Calculations on gaseous MoCpF2 (name: (cyclopentadienyl)difluoromolybdenum) with binary-encounter-Bethe (BEB) theory on G0W0 levels//ωB97X-D3(BJ) (remark: not checked against measurements; a ground state's spin is unsure) yield a total ionisation cross section σ$_{ion}$ for 8 eV electrons of 0.0128 Å², a total ionisation cross section σ$_{ion}$ for 10 eV electrons of 0.294 Å², a total ionisation cross section σ$_{ion}$ for 12 eV electrons of 1.01 Å², a total ionisation cross section σ$_{ion}$ for 15 eV electrons of 2.59 Å², a total ionisation cross section σ$_{ion}$ for 20 eV electrons of 6.38 Å² and a total ionisation cross section σ$_{ion}$ for 30 eV electrons of 12.1 Å².

Calculations on gaseous OsH2 (name: osmium dihydride) with binary-encounter-Bethe (BEB) theory on G0W0 levels//ωB97X-D3(BJ) (remark: not checked against measurements) yield a total ionisation cross section σ$_{ion}$ for 8 eV electrons of 0.0234 Å², a total ionisation cross section σ$_{ion}$ for 10 eV electrons of 0.595 Å², a total ionisation cross section σ$_{ion}$ for 12 eV electrons of 1.47 Å², a total ionisation cross section σ$_{ion}$ for 15 eV electrons of 3.09 Å², a total ionisation cross section σ$_{ion}$ for 20 eV electrons of 5.19 Å² and a total ionisation cross section σ$_{ion}$ for 30 eV electrons of 7.46 Å².

Calculations on gaseous W(O)Me (name: methyloxotungsten) with binary-encounter-Bethe (BEB) theory on G0W0 levels//ωB97X-D3(BJ) (remark: not checked against measurements) yield a total ionisation cross section σ$_{ion}$ for 8 eV electrons of 0.00622 Å², a total ionisation cross section σ$_{ion}$ for 10 eV electrons of 0.381 Å², a total ionisation cross section σ$_{ion}$ for 12 eV electrons of 1.02 Å², a total ionisation cross section σ$_{ion}$ for 15 eV electrons of 2.41 Å², a total ionisation cross section σ$_{ion}$ for 20 eV electrons of 4.88 Å² and a total ionisation cross section σ$_{ion}$ for 30 eV electrons of 7.96 Å².

With binary-encounter-Bethe (BEB) theory on Hartree-Fock orbitals with an ωB97M-V threshold, we obtain for gaseous MoCp(allyl) (name: (allyl)(cyclopentadienyl)molybdenum) (remark: not checked against measurements; a ground state's spin is unsure) a total ionisation cross section σ$_{ion}$ for 8 eV electrons of 0.392 Å² and a total ionisation cross section σ$_{ion}$ for 10 eV electrons of 1.30 Å².

With binary-encounter-Bethe (BEB) theory on G0W0 levels//ωB97X-D3(BJ), we obtain for gaseous Mo(MeCp) (name: (methylcyclopentadienyl)molybdenum) (remark: not checked against measurements) a total ionisation cross section σ$_{ion}$ for 8 eV electrons of 0.766 Å², a total ionisation cross section σ$_{ion}$ for 10 eV electrons of 2.37 Å², a total ionisation cross section σ$_{ion}$ for 12 eV electrons of 4.10 Å², a total ionisation cross section σ$_{ion}$ for 15 eV electrons of 7.00 Å², a total ionisation cross section σ$_{ion}$ for 20 eV electrons of 11.8 Å² and a total ionisation cross section σ$_{ion}$ for 30 eV electrons of 18.1 Å².

Calculations on gaseous TaCl3(OtBu) (name: (tert-butoxo)trichlorotantalum) with binary-encounter-Bethe (BEB) theory on G0W0 levels//ωB97X-D3(BJ) (remark: not checked against measurements) yield a total ionisation cross section σ$_{ion}$ for 8 eV electrons of 0.126 Å², a total ionisation cross section σ$_{ion}$ for 10 eV electrons of 0.385 Å², a total ionisation cross section σ$_{ion}$ for 12 eV electrons of 0.802 Å², a total ionisation cross section σ$_{ion}$ for 15 eV electrons of 3.83 Å², a total ionisation cross section σ$_{ion}$ for 20 eV electrons of 10.3 Å² and a total ionisation cross section σ$_{ion}$ for 30 eV electrons of 19.3 Å².

Calculations on gaseous MoCl2(PMe3)2 (name: dichlorobis(trimethylphosphine)molybdenum) with binary-encounter-Bethe (BEB) theory on G0W0 levels//ωB97X-D3(BJ) (remark: not checked against measurements; a ground state's spin is unsure) yield a total ionisation cross section σ$_{ion}$ for 8 eV electrons of 0.343 Å², a total ionisation cross section σ$_{ion}$ for 10 eV electrons of 1.49 Å², a total ionisation cross section σ$_{ion}$ for 12 eV electrons of 4.23 Å², a total ionisation cross section σ$_{ion}$ for 15 eV electrons of 9.68 Å², a total ionisation cross section σ$_{ion}$ for 20 eV electrons of 19.7 Å² and a total ionisation cross section σ$_{ion}$ for 30 eV electrons of 32.7 Å².

With binary-encounter-Bethe (BEB) theory on Hartree-Fock orbitals with an ωB97M-V threshold, we obtain for gaseous La(NHMe)3 (name: tris(methylamido)lanthanum) (remark: not checked against measurements) a total ionisation cross section σ$_{ion}$ for 8 eV electrons of 0.0746 Å², a total ionisation cross section σ$_{ion}$ for 10 eV electrons of 0.830 Å², a total ionisation cross section σ$_{ion}$ for 12 eV electrons of 2.03 Å², a total ionisation cross section σ$_{ion}$ for 15 eV electrons of 4.22 Å², a total ionisation cross section σ$_{ion}$ for 20 eV electrons of 8.74 Å² and a total ionisation cross section σ$_{ion}$ for 30 eV electrons of 15.0 Å².